Formula, Space group, System, Method, IP [eV]
Ba3Hf2O7, I4/mmm, "(100) surface, ending in Ba3Hf2O7 over Ba3Hf2O7, from the bulk band edges", HSE, 5.2
MgTe, P42/mnm, "(001) surface, ending in MgTe over MgTe, from the bulk band edges", r2SCAN+rVV10, 5.8